Cr2Mn, (0001) thin film, about 12 Å thick ({111} on the underlying cubic axes) by DFT (r2SCAN) -> work function 4.08 eV
BaInSb in Pnma by DFT (PBEsol) -> bulk modulus 30 GPa
Pd3CuIn2 in P4/mmm, (110) surface, 9.2 Å film by rev-vdW-DF2 -> density of states within about 0.2 eV of the Fermi level 0.449 states/eV per atom
Zr2GaN in R3m, (11-20) surface, 9.7 Å film by DFT (PBEsol) -> density of states within about 0.2 eV of the Fermi level 0.612 states/eV per atom
Mn2Co4PdPtNi8 in I-42m by DFT (r2SCAN) -> density of states within about 0.4 eV of the Fermi level 0.884 states/eV per atom, spin polarisation near the Fermi level -62.77 %, largest spin moment on one atom 3.512 μB
Ru2AlSi in P4/mmm, point defect Cu_{Ru}, 1 in 16 by HSEsol -> density of states within about 0.4 eV of the Fermi level 0.182 states/eV per atom
Sr2ZnO2I2 in C2/m, Cd substituting for Zn, 1 in 6 by hybrid DFT (HSE06) -> lattice constant a 11.79 Å, lattice constant b 4.185 Å, lattice constant c 8.533 Å, mean distance from the doped site to its 2 nearest neighbours 2.039 Å, change in volume per atom 0.497 %
Sc4AgZn in P4/mmm, (110)-oriented surface, 6.9 Å film by hybrid DFT (HSE06) -> calculated band gap 0.00 eV